Simulation summary

Within r2SCAN meta-GGA, Ca$_3$Ni$_2$P$_4$Zn$_2$ [P$\bar{3}$m1] is found to have a bare Drude plasma energy of 3.33 eV, a minimum unscreened plasma energy over polarizations of 0.23 eV, an energy of the lowest plasmon mode of 15.67 eV, an absorptance averaged over the solar spectrum in the opaque limit of 62 %, a daylight transmittance of a 10 nm film of 55 % and a spectral width of the indefinite-permittivity range of 0.29 eV. Cs$_2$O$_4$Pa [I4/mmm] was studied in r2SCAN meta-GGA, where its magnetic moment per atom equals 0.00 Bohr magnetons per atom.